crystal & symmetry & system & method & remark & result \\
\hline
S-MgCuAl2 & - & (001)-oriented surface, 14.1-Å-thick slab & WC & - & density of states within about 0.2 eV of the Fermi level 0.376 states/eV per atom \\
HfTi2N3 & I4/mmm, tetragonal & (110)-oriented surface, 4.4-Å-thick slab & GGA-PBEsol & - & density of states within about 0.2 eV of the Fermi level 0.381 states/eV per atom \\
TaW2C3 & P-6m2, hexagonal & (11-20)-oriented surface, 4.4-Å-thick slab & GGA-PBEsol & - & density of states within about 0.2 eV of the Fermi level 0.746 states/eV per atom \\
B2 RuZr & Pm-3m, cubic & (110)-oriented surface, 9.1-Å-thick slab & GGA-PBE & - & density of states within about 0.2 eV of the Fermi level 0.742 states/eV per atom \\
SnP & I4mm & (100) surface, 5.8 Å film & PW91 & doubtful & density of states within about 0.2 eV of the Fermi level 0.701 states/eV per atom \\
CuAl5 & - & (001) film, about 13 Å thick ({111} on the underlying cubic axes), with Pt for the outermost Al & GGA-PBE & doubtful & density of states within about 0.2 eV of the Fermi level 0.291 states/eV per atom \\
PtTe & R-3m, rhombohedral & ultrathin sheet, 2L & DFT-LDA & - & density of states within about 0.2 eV of the Fermi level 0.467 states/eV per atom \\
B20 chromium monosilicide & - & - & GGA-PBEsol & - & density of states within about 0.2 eV of the Fermi level 1.061 states/eV per atom \\
YPtGa3 & I-4m2, tetragonal & (100)-oriented surface, 6.1-Å-thick slab & r²SCAN & - & density of states within about 0.2 eV of the Fermi level 0.452 states/eV per atom \\
PdAl2 & Fm-3m, cubic & (311)-oriented surface, 7.1-Å-thick slab & DFT-LDA & - & density of states within about 0.2 eV of the Fermi level 0.459 states/eV per atom \\
BaMg2Pb2 & P4/nmm, tetragonal & (100)-oriented surface, 7.4-Å-thick slab & GGA-PBE & - & density of states within about 0.2 eV of the Fermi level 0.543 states/eV per atom \\
PtCdPb & F-43m, cubic & (110)-oriented surface, 4.6-Å-thick slab & GGA-PBEsol & - & density of states within about 0.2 eV of the Fermi level 0.839 states/eV per atom \\
NbSiC2 & R3m, rhombohedral & (11-20)-oriented surface, 4.8-Å-thick slab & AM05 & - & density of states within about 0.2 eV of the Fermi level 0.278 states/eV per atom \\
Sr2CuO4 & I4/mmm, tetragonal & (001)-oriented surface, 12.1-Å-thick slab & DFT-LDA & doubtful & density of states within about 0.2 eV of the Fermi level 0.393 states/eV per atom \\
TiW & P21/m, monoclinic & (001)-oriented surface, 15.4-Å-thick slab & GGA-PBE & - & density of states within about 0.2 eV of the Fermi level 1.319 states/eV per atom \\
WP2 (tungsten diphosphide) & C2/m, monoclinic & (100)-oriented surface, 7.4-Å-thick slab & GGA-PBE & - & density of states within about 0.2 eV of the Fermi level 0.506 states/eV per atom \\
CaBeTiPb2 & P4/nmm & (100) surface, 4.5 Å film & GGA-PBE & - & density of states within about 0.2 eV of the Fermi level 0.630 states/eV per atom; spin polarisation near the Fermi level 43.12 %; largest spin moment on one atom 1.024 μB \\
Mn (elemental manganese) & Fm-3m, cubic & (111)-oriented surface, 14.2-Å-thick slab & GGA-PBE & doubtful & density of states within about 0.2 eV of the Fermi level 1.306 states/eV per atom \\
InAlTe3 & R-3, rhombohedral & - & PBE+D3(BJ) & doubtful & density of states within about 0.2 eV of the Fermi level 0.022 states/eV per atom \\
beta-tin-type indium monoantimonide & - & - & DFT-LDA & - & density of states within about 0.2 eV of the Fermi level 0.396 states/eV per atom; mean Fermi velocity 12.25 10⁵ m/s \\
HfTiN & Cmmm, orthorhombic & - & GGA-PBEsol & - & density of states within about 0.2 eV of the Fermi level 0.461 states/eV per atom \\
delta-tungsten mononitride & - & (11-20)-oriented surface, 5.7-Å-thick slab & GGA-PBEsol & doubtful & density of states within about 0.2 eV of the Fermi level 0.337 states/eV per atom \\
AuBi2 & - & film, in (111) orientation,, around 8 angstroms thick, outermost bismuth swapped out for tin & RPBE & doubtful & density of states within about 0.2 eV of the Fermi level 0.304 states/eV per atom \\
Ti8CN3 & Cmmm, orthorhombic & (100)-oriented surface, 3.5-Å-thick slab & GGA-PBEsol & - & density of states within about 0.2 eV of the Fermi level 1.024 states/eV per atom \\